Simulation summary

Rh₂NiSb in Pmmn | r²SCAN | 4d-projected electron count per Rh site in the occupied bands 8.5 | EF-referenced center of mass of the occupied Rh 4d partial DOS -2.83 eV | 3d-projected electron count per Ni site in the occupied bands 8.8 | EF-referenced center of mass of the occupied Ni 3d partial DOS -1.77 eV | 5s-projected electron count per Sb site in the occupied bands 1.5 | EF-referenced center of mass of the occupied Sb 5s partial DOS -11.11 eV
Y3ScO6 in Cmc21 | r²SCAN | 4d-projected electron count per Y site in the occupied bands 1.2 | yttrium 4d band centre (filled states only, valence band top at zero) -2.21 eV | 3d-projected electron count per Sc site in the occupied bands 1.3 | scandium 3d band centre (filled states only, valence band top at zero) -2.19 eV | 2p-projected electron count per O site in the occupied bands 4.9 | oxygen 2p band centre (filled states only, valence band top at zero) -1.65 eV
C₁₈H₁₄Cl₄N₂O₆ in P1̄ | r²SCAN+rVV10 | 2p-projected electron count per N site in the occupied bands 3.4 | nitrogen 2p band centre (filled states only, valence band top at zero) -6.64 eV | 3p-projected electron count per Cl site in the occupied bands 5.0 | chlorine 3p band centre (filled states only, valence band top at zero) -3.14 eV
Eu₃RuO₇ in Cmcm | r²SCAN | 2p-projected electron count per O site in the occupied bands 4.8 | oxygen 2p band centre (filled states only, valence band top at zero) -2.64 eV
MnVS3 in P21/m | r²SCAN | 3d-projected electron count per Mn site in the occupied bands 5.3 | EF-referenced center of mass of the occupied Mn 3d partial DOS -3.46 eV | 3d-projected electron count per V site in the occupied bands 3.7 | EF-referenced center of mass of the occupied V 3d partial DOS -2.20 eV | 3p-projected electron count per S site in the occupied bands 4.7 | EF-referenced center of mass of the occupied S 3p partial DOS -3.60 eV
CeTiAsO₂ in Cmcm | r²SCAN | 4s-projected electron count per As site in the occupied bands 1.6 | EF-referenced center of mass of the occupied As 4s partial DOS -11.22 eV | 4p-projected electron count per As site in the occupied bands 3.8 | EF-referenced center of mass of the occupied As 4p partial DOS -3.00 eV | 2p-projected electron count per O site in the occupied bands 4.8 | EF-referenced center of mass of the occupied O 2p partial DOS -4.66 eV
Ba₂Mg₃Cu₂ in C2/m | r²SCAN | 5p-projected electron count per Ba site in the occupied bands 6.0 | EF-referenced center of mass of the occupied Ba 5p partial DOS -14.10 eV | 3d-projected electron count per Cu site in the occupied bands 9.9 | EF-referenced center of mass of the occupied Cu 3d partial DOS -2.88 eV
C₈H₁₂MnN₁₀O₂ in Cc | r²SCAN+rVV10 | 2p-projected electron count per N site in the occupied bands 3.1 | nitrogen 2p band centre (filled states only, valence band top at zero) -5.33 eV | 1s-projected electron count per H site in the occupied bands 0.6 | hydrogen 1s band centre (filled states only, valence band top at zero) -6.14 eV
Li₄PdIrO₆ in C2 | r²SCAN | 4d-projected electron count per Pd site in the occupied bands 8.0 | palladium 4d band centre (filled states only, valence band top at zero) -4.51 eV | 5d-projected electron count per Ir site in the occupied bands 6.7 | iridium 5d band centre (filled states only, valence band top at zero) -3.59 eV | 2p-projected electron count per O site in the occupied bands 5.0 | oxygen 2p band centre (filled states only, valence band top at zero) -4.06 eV
La2ScCrSe6 in P21/c | r²SCAN | 4p-projected electron count per Se site in the occupied bands 4.7 | selenium 4p band centre (filled states only, valence band top at zero) -2.37 eV
LaMg₂Zn₂In₂ in R3̄m | r²SCAN | 5d-projected electron count per La site in the occupied bands 2.6 | EF-referenced center of mass of the occupied La 5d partial DOS -1.92 eV | 4f-projected electron count per La site in the occupied bands 0.1 | EF-referenced center of mass of the occupied La 4f partial DOS -1.32 eV | 3d-projected electron count per Zn site in the occupied bands 10 | EF-referenced center of mass of the occupied Zn 3d partial DOS -7.52 eV
Ba₂Sn₄Bi₅ in C2/m | r²SCAN+rVV10 | 6s-projected electron count per Bi site in the occupied bands 1.9 | EF-referenced center of mass of the occupied Bi 6s partial DOS -10.85 eV | 6p-projected electron count per Bi site in the occupied bands 3.3 | EF-referenced center of mass of the occupied Bi 6p partial DOS -2.60 eV
AgInAlSe4 in I-4 | r²SCAN+rVV10 | 4p-projected electron count per Se site in the occupied bands 4.5 | EF-referenced center of mass of the occupied Se 4p partial DOS -2.28 eV
Bi₁₂GaO₂₀ in I23 | r²SCAN | 6s-projected electron count per Bi site in the occupied bands 1.7 | EF-referenced center of mass of the occupied Bi 6s partial DOS -8.05 eV | 6p-projected electron count per Bi site in the occupied bands 1.4 | EF-referenced center of mass of the occupied Bi 6p partial DOS -3.29 eV | 4s-projected electron count per Ga site in the occupied bands 0.5 | EF-referenced center of mass of the occupied Ga 4s partial DOS -5.05 eV
manganese(II,III) oxide in I4₁/a | r²SCAN+U | 3d-projected electron count per Mn site in the occupied bands 5.0 | manganese 3d band centre (filled states only, valence band top at zero) -3.31 eV | 2p-projected electron count per O site in the occupied bands 5.1 | oxygen 2p band centre (filled states only, valence band top at zero) -3.80 eV
La₂CuScS₅ in Cmc2₁ | r²SCAN | 3p-projected electron count per S site in the occupied bands 4.7 | sulfur 3p band centre (filled states only, valence band top at zero) -3.29 eV
Y₅CuW₈O₃₂ in C2 | r²SCAN | 2p-projected electron count per O site in the occupied bands 4.8 | oxygen 2p band centre (filled states only, valence band top at zero) -4.88 eV
TiVGe in I4/mmm | r²SCAN | 4p-projected electron count per Ge site in the occupied bands 3.2 | EF-referenced center of mass of the occupied Ge 4p partial DOS -3.19 eV
Tl₂Cu₂NpS₄ in C2/m | r²SCAN | 6s-projected electron count per Tl site in the occupied bands 1.9 | thallium 6s band centre (filled states only, valence band top at zero) -5.12 eV | 6p-projected electron count per Tl site in the occupied bands 0.9 | 3d-projected electron count per Cu site in the occupied bands 9.7 | copper 3d band centre (filled states only, valence band top at zero) -2.29 eV | 6d-projected electron count per Np site in the occupied bands 2.4
Sc₄CCl₅ in C2/m | r²SCAN | 3d-projected electron count per Sc site in the occupied bands 1.8 | EF-referenced center of mass of the occupied Sc 3d partial DOS -3.09 eV | 2p-projected electron count per C site in the occupied bands 3.5 | EF-referenced center of mass of the occupied C 2p partial DOS -3.14 eV | 3p-projected electron count per Cl site in the occupied bands 5.4 | EF-referenced center of mass of the occupied Cl 3p partial DOS -6.32 eV
FeNb₃(PO₄)₆ in R3 | r²SCAN+U | 3d-projected electron count per Fe site in the occupied bands 5.5 | iron 3d band centre (filled states only, valence band top at zero) -5.38 eV | 4d-projected electron count per Nb site in the occupied bands 2.5 | niobium 4d band centre (filled states only, valence band top at zero) -4.65 eV | 3p-projected electron count per P site in the occupied bands 1.0 | phosphorus 3p band centre (filled states only, valence band top at zero) -5.16 eV
BeCrSnF6 in P1 | r²SCAN+U+rVV10 | 3d-projected electron count per Cr site in the occupied bands 4.3 | chromium 3d band centre (filled states only, valence band top at zero) -1.41 eV | 5s-projected electron count per Sn site in the occupied bands 1.7 | tin 5s band centre (filled states only, valence band top at zero) -4.58 eV | 5p-projected electron count per Sn site in the occupied bands 0.8 | tin 5p band centre (filled states only, valence band top at zero) -5.43 eV
Ba₂NiSbN in P4/mmm | r²SCAN+rVV10 | 5p-projected electron count per Sb site in the occupied bands 4.4 | EF-referenced center of mass of the occupied Sb 5p partial DOS -1.77 eV | 2p-projected electron count per N site in the occupied bands 4.4 | EF-referenced center of mass of the occupied N 2p partial DOS -3.71 eV
NbCo₄Ir in F4̄3m | r²SCAN | 4d-projected electron count per Nb site in the occupied bands 4.5 | EF-referenced center of mass of the occupied Nb 4d partial DOS -2.99 eV | 3d-projected electron count per Co site in the occupied bands 7.7 | EF-referenced center of mass of the occupied Co 3d partial DOS -3.18 eV | 5d-projected electron count per Ir site in the occupied bands 8.0 | EF-referenced center of mass of the occupied Ir 5d partial DOS -3.34 eV